Computed values

| Crystal | Functional | Dopant-induced volume change [Å3] | Residual energy E_res after removing the dopant [eV] | Absolute value of the volume change that persists after the dopant is removed [Å3] |
|---|---|---|---|---|
| B-doped a-Ti0.50Si0.50/Si contact (sample 1, dopant on Si site 4 in plane 4, with 4 Si neighbors) | DFT (r2SCAN) | -12.3 | 0.00046 | 0.15 |
| As-doped a-Ti0.33Si0.67/Si contact (sample 1, dopant on Si site 1 in plane 3, with 4 Si neighbors) | DFT (r2SCAN) | 1.54 | 0.00029 | 0.045 |
| Al for Si in plane 3 (site 4, with 1 Ti and 4 Si as neighbours) at a contact of amorphous Ti0.50Si0.50 on Si, sample 1 | DFT (r2SCAN) | 2.62 | 4e-05 | 0.050 |
| As_Si defect coordinated to 3 Ge and 1 Si at site 2 in plane 5 of Si0.5Ge0.5/a-Ni0.50(Si,Ge)0.50 junction sample 4 | DFT (r2SCAN) | 3.39 | 0.00060 | 0.039 |
| B for Si in the film (site 2, with 2 Ti, 3 Ge and 1 Si as neighbours) at a contact of amorphous Ti0.33(Si,Ge)0.67 on Si0.5Ge0.5, sample 3 | DFT (r2SCAN) | -9.35 | 0.0014 | 0.099 |
| Al_Si defect coordinated to 2 Ge and 2 Si at site 2 in plane 2 of Si0.5Ge0.5/a-Ti0.50(Si,Ge)0.50 junction sample 5 | DFT (r2SCAN) | 2.13 | 0.00020 | 0.10 |
| tin replacing silicon at site 1 (surrounded by 3 Ti and 3 Si) in atomic plane 1 of sample 7 of an amorphous Ti0.50Si0.50 contact on silicon | DFT (r2SCAN) | 8.13 | 0.025 | 3.1 |
| Sn-doped a-Mo0.33Si0.67/Si contact (sample 3, dopant on Si site 1 in plane 4, with 4 Si neighbors) | DFT (r2SCAN) | 6.63 | 0.00098 | 0.44 |
| Sn-doped a-Zr0.50Si0.50/Si contact (sample 2, dopant on Si site 1 in plane 4, with 4 Si neighbors) | DFT (r2SCAN) | 7.34 | 0.00066 | 0.090 |
| Ga substituting for Ge in an amorphous Ti0.62(Si,Ge)0.38 contact film on Si0.5Ge0.5 (sample 1, site 10, 8 Ti and 1 Si neighbors) | DFT (r2SCAN) | 0.371 | 0.00028 | 0.031 |
| P_Si defect coordinated to 2 Ge and 2 Si at site 1 in plane 5 of Si0.5Ge0.5/a-Ti0.33(Si,Ge)0.67 junction sample 2 | DFT (r2SCAN) | -0.0759 | -7e-05 | 0.0060 |
| Sb for Si in plane 4 (site 2, with 4 Si as neighbours) at a contact of amorphous Pt0.50Si0.50 on Si, sample 1 | DFT (r2SCAN) | 7.86 | -9e-05 | 0.46 |